formula & system & method & remark & result \\
\hline
amorphous SiO$_{2}$ surface with an OH density of 4.1 nm⁻² & reaction [C4H9O3P]H* + Mo(NtBu)2(NMe2)2 → [C4H9O3P]Mo(NtBu)2(NMe2)* + HNMe2 (Mo(NtBu)2(NMe2)2 = bis(tert-butylimido)bis(dimethylamido)molybdenum) at a full inhibitor layer of butylphosphonic acid (bound by BuPO3H2 + OH* → PC4H10O3* + H2O; 3.4 per nm²), 1.45 nm² supercell & rev-vdW-DF2//r²SCAN+rVV10 & not checked against measurements; from a constrained structure, not a true saddle; one patch of a glass that a learned potential made; the slab has a lower form & TS energy relative to separated reactants -0.86 eV \\
β-Si$_{3}$N$_{4}$(0001) with mixed NH$_{2}$ (6.0 per nm²) and NH (6.0 per nm²) termination & reaction Hf-N-H* + TaCl5 → Hf-N-TaCl4* + HCl (next cycle's ligand exchange; following N-H* + HfCl4 → N-HfCl3* + HCl and then N-HfCl3* + NH3 → N-HfCl2(NH2)* + HCl and then N-HfCl2(NH2)* + NH3 → N-HfCl(NH2)2* + HCl and then N-HfCl(NH2)2* + NH3 → N-Hf(NH2)3* + HCl; the grafted Hf is bonded to one N and two NH2 of the surface), 1.50 nm² surface cell & r²SCAN+rVV10 & this method missed its lab check on barriers; a higher saddle may lie on the way & transition state energy with respect to the isolated reactants -2.02 eV; reverse activation barrier measured from the adsorbed final state 0.59 eV \\
bare W(110) slab & reaction HfCp(NMe2)3 → Hf(C5H5)(NMe2)2* + NMe2* (HfCp(NMe2)3 = (cyclopentadienyl)tris(dimethylamido)hafnium) at a full inhibitor layer of butylphosphonic acid (bound by BuPO3H2 → PC4H10O3* + ½ H2; 5.4 per nm²), less one molecule per cell,, 1.48 nm² supercell & rev-vdW-DF2//r²SCAN+rVV10 & not checked against measurements; a surface atom is drawn up, over an unknown barrier; from a constrained structure, not a true saddle; the inhibitors move aside, over an unknown barrier; the reference layer relaxed to a lower form & TS energy relative to separated reactants 9.19 eV; E$_{a}$ from the adsorbed state 9.69 eV; change in transition-state energy due to the inhibitor (inhibited − uninhibited, most favorable site on each) 11.57 eV \\